{"formula": "H-modified Cu(111) (13.7 H nm⁻² added to the bare surface)", "case": "recoil ejection of Cu from the surface, kick along the outward normal to the Cu atom, which has 9 Cu-Cu and 3 Cu-H bonds to the surface and lies 0.79 Å below the highest atom, 0.66 nm² cell at 0 K, one trajectory after a recoil of 5.653 eV", "xc": "r2SCAN molecular dynamics", "net upward shift of the copper atom 130.55 fs into the trajectory [Å]": 3.51, "net upward shift of the copper atom 174.55 fs into the trajectory [Å]": 4.01}